Calculated properties

Compound & Space group & Functional & Lattice constant a [Å] & Lattice constant c [Å] & Density [g/cm³] & Mean distance to the nearest neighbour [Å] \\
\hline
hexagonal LiKS & P-6m2 & DFT-r2SCAN & 4.145 & 4.620 & 1.887 & 2.704 \\